1. H-doped Mo(110) (one substitutional H in the topmost layer), H sits at the side of the vacancy, whose formation is included: BEEF-vdW on rescaled rev-vdW-DF2 geometries (remark: the same calculation in rev-vdW-DF2 missed its lab check on pure metals; metastable, as the impurity lies lower away from the site) E<sub>f</sub>(H_Mo) with μ_H = ½ E(H<sub>2</sub>, g) and μ_Mo from bulk Mo 0.94 eV, segregation energy E<sub>seg</sub> with respect to the same type of site at a depth of 4.4 Å (negative if this site is favoured) -1.80 eV
2. [Sn(C<sub>2</sub>O<sub>4</sub>)<sub>2</sub>]²⁻ dissolved in water, seesaw, singlet, ligand bound by 4 carboxyl O; ligand, in any protonation state: oxalate: ωB97M-V/SMD//B3LYP-D4 with 12 explicit outer waters total intrinsic atomic orbital (IAO) charge on the outer waters -0.40 e
3. baddeleyite-type hafnium oxide, La<sub>Hf</sub>–Zr<sub>Hf</sub> center, charge +2, spin 3/2, about C1 symmetry, nucleus: Hf with 7 O at 2.00 to 2.30 Å, 7.45 Å from the atom with the most spin: r2SCAN on HSE06 geometries (remark: the isotropic part lacks core polarization) isotropic hyperfine coupling constant of ¹⁷⁷Hf -6.62 MHz, dipolar ¹⁷⁷Hf hyperfine coupling constant T (A∥ = a<sub>iso</sub> + 2T) 0.42 MHz
4. amorphous Al2O3 on amorphous In3GaZn2O8, Al atom (bonded to 1 F at 1.73 Å and 3 O at 1.77 to 1.80 Å; bonded to the added F; 1.3 Å into the amorphous Al2O3 from the interface) at an O vacancy with added H and F (charge +2; 1.5 Å into the amorphous Al2O3 from the interface) in a stack: r2SCAN ΔSCF on HSE06 geometries (remark: atoms' shifts narrowly missed their lab check; one small model of the interface; includes a wider rearrangement of the stack; the frozen core made Al's shifts 12% off in test molecules) Al 2p binding energy shift relative to the average inside the defect-free amorphous Al<sub>2</sub>O<sub>3</sub> 1.22 eV
5. isolated Os⁰–Hg⁰ atom pair, lowest electronic state found, relative to the separate atoms: scalar-relativistic PBE0 (remark: not checked against measurements) two-body interaction energy at 0.45 Å separation 7967.3 eV, two-body interaction energy at 0.5 Å separation 5534.8 eV, two-body interaction energy at 0.6 Å separation 2850.9 eV, two-body interaction energy at 0.7 Å separation 1585.4 eV, two-body interaction energy at 0.8 Å separation 920.2 eV, two-body interaction energy at 0.9 Å separation 551.4 eV
6. HfZrO<sub>4</sub> (HZO) in Pc, No. 7, Rh<sub>Hf</sub>, polar orthorhombic phase, Hf and Zr in alternate (001) planes, charge +1, spin 1, about C1 symmetry: HSE06 total spin population on the Hf atoms 0.00 electrons, total spin population on the O atoms 0.90 electrons, total spin population on the Rh atoms 1.09 electrons, total spin population on the Zr atoms 0.01 electrons
7. a-GaZnO (Ga:Zn = 5:1), O atom (of a hydroxyl; neighbours Ga at 1.89 Å (which has 4 O), Ga at 1.89 Å (4 O); H at 0.973 Å; 0.97 Å from the defect) at interstitial H (charge +1; as a hydroxyl; nearest metals Ga at 2.4 Å, Ga at 2.4 Å, Ga at 2.8 Å, Ga at 3.0 Å and Ga at 3.1 Å): HSE06 on r2SCAN geometries (remark: such values missed their lab check; a learned potential made the glass) electric quadrupole coupling constant C_Q of the O-17 nucleus 8.09 MHz, EFG asymmetry parameter η 0.56
8. Ga-O bond breaking by F⁻(aq) in Ga<sub>2</sub>O<sub>3</sub> modeled as a GaCl<sub>2</sub>(H<sub>2</sub>O)-OGa(OH)<sub>2</sub>(H<sub>2</sub>O) cluster, 3 further explicit waters, etchant at 1 mol/L, a path on which the metal first binds the new group: ωB97M-V/C-PCM//B3LYP-D4 (remark: this method missed its lab check; the metal has fewer neighbors than in many solids, so may react far more easily than its film; the metal may hold too few waters; ωB97M-V's barriers on metals are below measured ones; forms with a further bridge, which can be much lower, were left out) effective activation Gibbs energy at 25 °C (maximum rise above the lowest preceding minimum, reactants included) 22.9 kJ mol⁻¹, log10 of the pseudo-first-order Eyring rate constant per bond in s⁻¹ at 25 °C and 1 mol/L etchant 8.8
9. GaN (gallium nitride), Be<sub>Ga</sub>–F<sub>i</sub> center, charge -1, Cs symmetry, local vibrational mode: the 4th highest of 7, in a phonon gap: r²SCAN fractional contribution of the defect's beryllium atom to the kinetic energy of the mode 0.32, mode kinetic energy fraction on N at 1.81 Å from the defect's Be 0.18, mode kinetic energy fraction on N at 2.07 Å from the defect's F 0.09, fractional contribution of the defect's fluorine atom to the kinetic energy of the mode 0.08, mode kinetic energy fraction on N at 1.80 Å from the defect's Be 0.07, mode kinetic energy fraction on N at 1.79 Å from the defect's Be 0.04
10. cubic RuAl (ruthenium aluminide) in Pm-3m, No. 221, Zn randomly substituted for Ru, 2.8 per 100 lattice sites, or 6% of the Ru sites: PBEsol density of states at the Fermi level 0.72 states/(eV atom)
11. AlN(10-10) (clean surface), surface N atom (bonded to 3 Al, and to Si of the adsorbate; 0.1 Å above the adsorbate-free surface's top heavy atom) beside reacted SiH3(NMe2) (split into C2H8NSi (on Al and N) and H (on Al)), coverage 1.08 per nm²: HSE06 ΔSCF on r2SCAN+rVV10 geometries (remark: its lab check passed, but had no case like this; other products may be lower) N 1s binding energy (referenced to the vacuum level of the adsorbate-free surface, calibrated to one measured line) 402.10 eV, XPS chemical shift of N 1s from the substrate component 0.98 eV
12. interstitial hydrogen in amorphous indium hafnium oxide (In:Hf = 5:1), mean over samples, Fermi level at the conduction band minimum, against ½H2: HSE06 (remark: a learned potential made the glass; not checked against measurements) formation energy at the most stable site in charge state +1 -1.09 eV, formation energy at the most stable site in charge state -1 (hydride only at charge -1) 0.86 eV
13. wz-AlN:Zn,Ge with 12.5% Zn and 12.5% Ge as percentages of all cation sites, stress-free, one quasi-random Al36Zn6Ge6N48 cell, lowest unconstrained path found for polarization reversal in 48 formula units: LDA (remark: not checked against measurements) energy barrier for polarization reversal 90.5 meV per formula unit
14. α-Al2O3 in R-3c, Zn on Al's site next to Zr on Al's site, charge +1, spin 1/2, about C1 symmetry, nucleus: Al with 6 O at 1.85 to 2.02 Å, 2.02 Å from the atom with the most spin: DD-PBE0 on HSE06 geometries (remark: the isotropic part lacks core polarization) isotropic hyperfine parameter a for ²⁷Al -9.39 MHz, ²⁷Al dipolar hyperfine coupling b (A<sub>∥</sub> = a<sub>iso</sub> + 2b) 0.87 MHz
15. aqueous cleavage of the Si-O bond of Si(OH)3-OAl(OH)3⁻ (a cluster model of a silicate of Al) by acid hydrolysis with H3O⁺, 3 further explicit waters, etchant at 1 mol/L, an alternative to the lowest path found, associative path: ωB97M-V/SMD//B3LYP-D4 (remark: this method missed its lab check; the metal has fewer neighbors than in many solids, so may react far more easily than its film; the metal may hold too few waters; forms with a further bridge, which can be much lower, were left out) effective activation Gibbs energy at 25 °C (maximum rise above the lowest preceding minimum, reactants included) 85.8 kJ mol⁻¹
16. the reactant complex of the gas-phase abstraction Rh(EtCp)(chd) + F → Rh(cyclo[C(CHCH3)CHCHCHCH])(chd) + HF, doublet; chd: 1,3-cyclohexadiene: ωB97X-D3(BJ) r_C–H (bond cleaved in the reaction) 1.10 Å, C-H Mayer bond order (bond broken by the reaction) 0.93, F-H internuclear distance for the bond formed in going from reactants to products 3.03 Å, fluorine-hydrogen bond order from Mayer analysis for the bond that the reaction forms 0.00
17. cubic Rh (rhodium) in Fm-3m, No. 225, (111) cleavage with Ni replacing Rh atoms at the fracture plane, 4.0 Ni per nm² or 1 per 4 primitive cells of the plane, neutral cell, cut between atomic planes 2.19 Å apart: RPBE on rescaled r2SCAN geometries (remark: not checked against measurements; may be of another magnetic state) change in the work of rigid separation from the pure host value, per nickel atom -0.08 eV, critical stress σ<sub>c</sub> for rigid cleavage, estimated at the r²SCAN peak-stress opening 28.8 GPa, relative shift of the maximum traction from the pure-crystal value, estimated at the opening of maximum traction in r2SCAN -3.2 %
18. β-silicon nitride in P6<sub>3</sub>/m, No. 176, P<sub>Si</sub>–P<sub>Si</sub> center, net spin 0 μB at charge 0 and 1 μB at charge -1: r²SCAN (remark: it has rearranged away from the named sites; one charge is never the lowest (negative U); such barriers missed their lab check, and real ones can be far lower) ΔE<sub>b</sub> for hole capture, q = -1 (classical, from potential energy curves along the configuration coordinate) 1.22 eV
19. cubic diamond (carbon), I<sub>C</sub>: G0W0@r2SCAN + r2SCAN relaxation energies (remark: an unsure finite-size correction; the host's gap may be too narrow; not converged with the cell's size; not checked against measurements) transition level ε(2+/3+) measured from the VBM 1.08 eV, transition level ε(+/2+) measured from the VBM 2.18 eV
20. wet-etch step in which aqueous NH<sub>2</sub>OH, reacting through its O, breaks the Si-O bond of SiF<sub>3</sub>-OSiH<sub>3</sub> (cluster model for SiO<sub>2</sub>), 3 further explicit waters, etchant at 1 mol/L, associative path: ωB97M-V/SMD//B3LYP-D4 (remark: this method missed its lab check; the change with temperature is unreliable) effective activation Gibbs energy at 80 °C (maximum rise above the lowest preceding minimum, reactants included) 39.9 kJ mol⁻¹, log10 of the pseudo-first-order Eyring rate constant per bond in s⁻¹ at 80 °C and 1 mol/L etchant 7.0
21. amorphous phase of In-Ga-Zn-O with 3:2:1 cation stoichiometry, Ga atom (neighbours O at 1.85, 1.91, 1.99, 2.00 and 2.02 Å; nearest metal In at 3.04 Å; 2.62 Å from the defect) at interstitial H (charge +1; as a hydroxyl; nearest metals In at 2.6 Å, In at 2.6 Å, Ga at 2.6 Å, Ga at 2.7 Å and In at 3.0 Å): LAK on r2SCAN geometries (remark: such values missed their lab check; a learned potential made the glass) ⁷¹Ga quadrupolar coupling constant C_Q -14.6 MHz, EFG asymmetry parameter η 0.85
22. interfacial diffusion of Ru at the Rh(111)/α-quartz SiO<sub>2</sub>(0001) coincidence interface with O termination, matched at 13:4 surface cells, rotated by 13.9°, SiO2 strained by -1.5% and -1.5%: RPBE (remark: the same calculation in r2SCAN missed its lab check; an idealized interface; not relaxed in its magnetic state) E<sub>segr</sub> vs the solute in its ground-state site in bulk Rh (<0 = bound) -0.65 eV
23. the second transition state in the aqueous cleavage of the Si-O bond of SiF3-OZr(OH)3 (a cluster model of a silicate of Zr) by HF, 3 further explicit waters, etchant at 1 mol/L, associative path; at this point: 2 H transfers: ωB97M-V/SMD//B3LYP-D4 Wiberg bond index (WBI) for the Si-O bond to the departing group 0.73, IAO charge on the central Si atom 2.03 e, IAO charge q(O) of the leaving atom -0.96 e
24. near-interface Ge dangling-bond defect in GeO<sub>2</sub>/Ge(001) (three Ge neighbors) after substitution of N for the undercoordinated atom, 0.8 Å into the Ge from interface 1: HSE06 (remark: one site in one model; shallow levels aren't counted) stable charge state throughout the Ge band gap 0.00 e